Calculated properties

1. ferroelectric orthorhombic hafnium oxide, Mg–N complex (Mg_Hf–N_O), charge +2, spin 1/2, on the O site with 3 Hf at a mean 2.10 Å, about C1 symmetry, nucleus: Hf with 7 O at 2.08 to 2.28 Å, 3.02 Å from the atom with the most spin: HSE06 (remark: the electron may be partly the host's own; the isotropic part lacks core polarization) isotropic ¹⁷⁷Hf hyperfine coupling a 32.0 MHz, axial ¹⁷⁷Hf hyperfine coupling b (A∥ = a + 2b) 3.11 MHz